DFT results

the InAlAs (In content 68.75%)–indium phosphide heterointerface, coherently strained to (001)-oriented In0.6875Ga0.3125As was studied in HSE06 with spin–orbit coupling, where its conduction band step from the first layer to the second layer equals 0.0497 eV, its valence band step from the second layer to the first layer equals 0.237 eV, its calculated band gap Eg of the first layer equals 0.982 eV and its calculated band gap Eg of the second layer equals 1.27 eV.